Computed values

Zr2OsIrSb (zirconium osmium iridium antimonide) (space group P3m1) | r2SCAN | shear modulus: 79.7 GPa | E-modulus: 208 GPa